MFM capacitor of o-phase (Pca21) Hf₀.₅Zr₀.₅O₂ (001) with its ZrN(001) top and bottom electrodes shorted, 8 cation planes thick, ordered alloy, rock-salt ZrN strained to fit the film, abrupt single-domain model, polarization counted from cubic fluorite, at the interface that the polarization points toward by r2SCAN+rVV10 (remark: not checked against measurements) -> areal density of Hf(film)–Zr(electrode) contacts 15.1 per nm², shortest distance from a film hafnium atom to an electrode zirconium atom 3.22 angstrom, mean separation of film Hf and electrode Zr atoms in contact across the interface 3.51 angstrom